DFT results

Calculations on CsMnBr2Cl (P4/mmm) with r2SCAN+U+rVV10 shifted to the HSE06 gap yield a refractive index at long wavelengths of 1.86, an electronic permittivity of 3.46, a refractive index at 589 nm of 1.90, a birefringence at long wavelengths of 0.035, a birefringence at 589 nm of 0.042 and a Abbe number of 30.
With r2SCAN+rVV10 shifted to the HSE06 gap, we obtain for C₇H₁₄Cl₂N₄O₂Zn (#2) a refractive index at long wavelengths of 1.65, an electronic permittivity of 2.71, a refractive index at 589 nm of 1.67, a birefringence at long wavelengths of 0.141, a birefringence at 589 nm of 0.151 and a Abbe number of 45.